Computed values

- Chevrel-phase NdMo6S8: DFT (r2SCAN) formation energy per atom -1.08 eV per atom
- FePtAl [Cmcm]: DFT (r2SCAN) formation energy per atom -0.66 eV per atom
- GdAuTe2 [P-421m]: r²SCAN+rVV10 formation energy per atom -0.99 eV per atom
- TiV3 [Fm-3m]: DFT (r2SCAN) formation energy per atom 0.01 eV per atom
- RuRhPt6 [C2/m]: DFT (r2SCAN) formation energy per atom -0.01 eV per atom
- BaIn4Ge2 [P42/mnm]: DFT (r2SCAN) formation energy per atom -0.23 eV per atom
- NaCdF3 [R3c]: DFT (r2SCAN) formation energy per atom -2.66 eV per atom
- La3Mg3Pd2In [P-62m]: DFT (r2SCAN) formation energy per atom -0.57 eV per atom
- La3Au2Ge2 [C2/m]: DFT (r2SCAN) formation energy per atom -0.90 eV per atom
- Ti2Pd8Ge [Immm]: DFT (r2SCAN) formation energy per atom -0.55 eV per atom
- YNiIrGe2 [P4/nmm]: DFT (r2SCAN) formation energy per atom -0.81 eV per atom
- La4ZnSe3 [I4/mmm]: r²SCAN+rVV10 formation energy per atom -1.77 eV per atom